Task: estimate the LAK on r2SCAN geometries result for a Zn atom (bonded to 5 O at 1.97 to 2.10 Å) in amorphous InGaZnO$_{4}$ generated with a cooling rate of 270 K/ps (undefected host, quenched structure no. 4) (remark: such values missed their lab check; a learned potential made the glass).
Answer: ⁶⁷Zn quadrupole coupling constant (C_Q) -7.0 MHz